| compound | space group | system | functional | E_f [eV per atom] | experiment |
|---|---|---|---|---|---|
| MgLa6Si | No. 123 | - | r2SCAN | -0.17 | - |
| 6H-ZnS | P63mc | started as P63mc (form 2) | SevenNet-l3i5+D3(BJ) (machine-learned potential) | -0.88 | ZnS (zincblende, F-43m): formation enthalpy = -205 kJ/mol (298 K) |